At the r2SCAN+rVV10 level, AlPoBr (P21/c) shows a mean on-site force constant Φ_ii of Al of 142 N/m, a mean on-site force constant Φ_ii of Po of 110 N/m and a mean on-site force constant Φ_ii of Br of 69 N/m.
According to r2SCAN+U, NaNiAsO4 (R-3) has a Na RMS displacement per axis at 298 K of 0.229 Å, a Ni RMS displacement per axis at 298 K of 0.083 Å, an As RMS displacement per axis at 298 K of 0.075 Å and an O RMS displacement per axis at 298 K of 0.137 Å.